PuCl3 (space group P63/m) was studied in DFT (r2SCAN), where its maximum local spin moment equals 4.807 μB.

Au1 Cd1 Ni2 (space group P4/mmm) (+0.5% uniaxial strain along [100]) was studied in DFT (LDA), where its atomic volume equals 13.6 Å^3/atom.

Within DFT (PBEsol), Ba1 Sr2 Y1 (space group P4/mmm) is found to have an atomic volume of 46.2 Å^3/atom.

Within hybrid DFT (HSE06), TiBiS2 (space group P-6m2) is found to have a frequency of the lowest Γ-point optical mode (negative values denote imaginary frequencies) of 46.49 1/cm.